Simulation summary

When Pt-site Zn (Zn_Pt) (site 2 of 2) in Pt2GeSi (P21/m, #11) (25% Zn) is calculated with PBEsol, the avg. dopant–NN distance (10 neighbors) is 2.714 Å and the volumetric strain based on volume per atom is 0.660 %.
When Ag-site Mg (Mg_Ag) in AgCuIn4 (I422, #97) (12.5% Mg) is calculated with r²SCAN, the avg. dopant–NN distance (10 neighbors) is 2.892 Å and the volumetric strain based on volume per atom is 0.285 %.